{"formula": "AlRh3Ir8V12O48", "sg": "No. 12", "xc": "r2SCAN+U", "volume [Å³/atom]": 12.1}
{"formula": "Mn2V3F10", "sg": "No. 12", "xc": "r2SCAN+U", "volume [Å³/atom]": 12.8}